Calculated properties

compound & space group & case & method & remark & result \\
\hline
Cd6STe5 & C222, No. 21 & neutral vacancy on the Cd sublattice (next to 4 Te), 24-atom cell & mBEEF & doubtful: the moment doesn't fit the electron count, so bands are partly filled on this k-mesh & total spin magnetic moment of the cell 1.222 μ_B; maximum site-projected spin moment 0.156 μ_B \\
Fe3Pt & P63/mmc & (10-10) surface, 11.2 Å film & DFT-PBEsol & - & total magnetic moment per atom 2.12 μB/atom \\
GaCu3Zr2 & Fmmm, No. 69 & - & DFT-r2SCAN & - & volume 15.8 Å3/atom \\
WNbTaSi6(100) surface & Fmm2, No. 42 & 4.6 Å film & DFT-r2SCAN & - & near-Fermi-level density of states (DOS, window half-width ≈ 0.2 eV) 0.631 states/eV per atom \\
AuSi7C8 & Cm, No. 8 & far pair & r2SCAN+rVV10 & doubtful: it includes the strain energy of another functional's geometry & binding energy Eb of the defect pair (negative for attraction) -1.653 eV \\
ordered InAs0.4Sb0.6 & Cm, No. 8 & neutral In-on-Sb antisite (site 1 of 2), 30-atom cell, from the pure elements & DFT-HSE06 & doubtful: it includes the strain energy of another functional's geometry & formation enthalpy 1.97 eV \\
MnTa2(001) surface & I4/mmm, No. 139 & 4.8 Å film & DFT-PBEsol & - & near-Fermi-level density of states (DOS, window half-width ≈ 0.2 eV) 1.189 states/eV per atom; near-EF spin polarization 13.56 %; maximum site-projected spin moment 0.709 μ_B \\
CuBa2O4(001) surface & I4/mmm, No. 139 & 6.4 Å film & mBEEF & doubtful: it includes the strain energy of another functional's geometry & surface energy σ 0.33 J/m2 \\
ordered Sr2.5Ca0.5Zn2(110) surface & P4/mmm, No. 123 & 5.4 Å film & r2SCAN+D3(BJ)-ATM & - & surface energy σ 0.59 J/m2 \\
ordered ZnS0.75Te0.25 & Amm2, No. 38 & Se incorporated on the Te sublattice, 1 in 4 & vdW-DF2 & doubtful: it includes the strain energy of another functional's geometry & substitutional energy -0.87 eV \\
Pd4Te(101) surface & P-421c, No. 114 & 7.9 Å film & DFT-HSE06 & - & near-Fermi-level density of states (DOS, window half-width ≈ 0.2 eV) 0.511 states/eV per atom \\
Na3Ca2BiO6 & Fddd & (001) surface, 14.9 Å film & DFT (LDA) & - & calculated band gap Eg 1.55 eV \\
InNa5S4 & P21/m, No. 11 & Al incorporated on the In sublattice, 1 in 4 & MACE-MPA-0 (machine-learned potential) & - & substitutional energy -1.40 eV \\
VCr2 & Fd-3m & - & SCAN+rVV10 & - & near-Fermi-level density of states (DOS, window half-width ≈ 0.4 eV) 1.139 states/eV per atom \\
Cu5Ag2 & R-3m, No. 166 & - & DFT-PBEsol & - & lowest zone-centre optic mode frequency (negative when imaginary) 41.91 cm⁻¹ \\
AuTa8(110) surface & I4/mmm, No. 139 & 6.8 Å film & DFT-HSE06 & doubtful: it includes the strain energy of another functional's geometry & surface energy σ 3.14 J/m2 \\